Calculated properties

compound, space group, functional, result
SnYCsCl6, "P312, no. 149", r2SCAN+rVV10, nearest neighbours (Y–Cl) 2.64 Å; nearest neighbours (Sn–Cl) 2.83 Å; nearest neighbours (Cs–Cl) 3.43 Å
BiCa4NSe, "Cmcm, no. 63", r2SCAN + spin-orbit coupling, valence spin splitting 0.00 meV; valence spin splitting coefficient α 0.00 eV Å; conduction spin splitting 0.00 meV; conduction spin splitting coefficient α 0.00 eV Å